Computed values

We ran r2SCAN on L12 TiAl3 (Pm-3m) (+1% uniaxial strain along [110]) and found that its theoretical Eg is 0.00 eV. Experiment gives unstrained TiAl3 (phase not stated) a band gap of 0 eV (metallic, no gap).
We ran PBEsol on WHfMoO6 (P312, #149) (remark: without LO-TO splitting) and found that its ω_max(Γ) is 697 cm^-1.
We ran r2SCAN on SrCuSeF (P4/nmm, #129) ([110] axis strained uniaxially by -1%) (remark: without LO-TO splitting) and found that its ω_max(Γ) is 312 cm^-1.
We ran r²SCAN+D3(BJ) on ordered Zr0.75Ti0.25Te2 (R-3m, #166) and found that its volume per atom is 31.0 Å^3/atom.
We ran PBEsol on HfPt7 (Fm-3m, #225) and found that its average DOS within approximately ±0.2 eV of the Fermi level is 0.992 states/eV per atom.
When SnZn3SSe3 (Pmm2, #25) is calculated with r2SCAN, the electron band mass is 0.28 m0.
We ran HSE06+D3(BJ) on InTeI (P-1, #2) and found that its theoretical Eg is 1.78 eV.
When Rb2VF4 (I4/mmm) (-0.5% biaxial strain in the (001) plane) is calculated with PBEsol, the maximum zone-centre vibrational frequency of the computational cell is 505.8 cm^-1, the largest atomic spin magnetic moment is 2.309 μ_B, the E(ε) − E(0) is 0.321 meV atom⁻¹ and the average of the two in-plane principal stresses (tension taken as positive) is -0.623 GPa.
We ran revTPSS on Ba5Ca (P4/mmm) and found that its average DOS within approximately ±0.4 eV of the Fermi level is 1.555 states/eV per atom.
We ran PBEsol on Fr2AgSbBr2Cl4 (I4/mmm, #139) and found that its volume per atom is 31.4 Å^3/atom.
We ran PBEsol on Pb3CdTe4 (P4/mmm, #123) and found that its bulk modulus is 46 GPa.
We ran r2SCAN on Pt2Ge3SeTe4 (Imm2, #44) and found that its volume per atom is 23.1 Å^3/atom.
When MoRu (Pm-3m) is calculated with revTPSS, the ΔHf is 0.35 eV per atom.
We ran r2SCAN on KPH2 (Imm2) and found that its directionally averaged hole effective mass (harmonic mean) is 0.740 m0.
When BaSrAuBi (F-43m, #216) is calculated with PBEsol, the ΔHf is -0.85 eV per atom.
We ran r²SCAN+SOC on Pb4SiGe3 (P3m1) (-2.25% biaxial strain in the (10-10) plane, other dimensions held) and found that its average DOS within approximately ±0.2 eV of the Fermi level is 0.136 states/eV per atom.
When Hf4GaPC2 (P-6m2, #187) is calculated with PBEsol, the ΔHf is -0.98 eV per atom.
We ran HSE06 on CsKHgTe (F-43m) and found that its ΔHf is -0.82 eV per atom.
When Br3F (Cmc21, #36) (pressure: 2 GPa) is calculated with r²SCAN+D3(BJ), the theoretical Eg is 1.44 eV.
We ran r2SCAN on Ca2CuO3 (Immm) and found that its distance from copper to the furthest atom in its first coordination sphere is 1.937 Å.
When CsRb2CeCl6 (R3) is calculated with MACE-MPA-0 (machine-learned potential), the bulk modulus is 13 GPa.
We ran r2SCAN on Sr2PbSnO (P4/mmm, #123) and found that its volume per atom is 26.4 Å^3/atom.
We ran PET-OMat-S+D3(BJ) (machine-learned potential) on LiGaSe2 (I-42d) and found that its bulk modulus is 41 GPa.
When Pt2CuAl (I4/mmm) is calculated with PBEsol, the C13 is 189.5 GPa, the C33 is 267.7 GPa, the C44 is 102.9 GPa, the ħω_p (directional average) is 6.805 eV, the intraband plasma frequency ωp (E ∥ ab) is 5.897 eV and the c-axis Drude plasma frequency is 8.330 eV.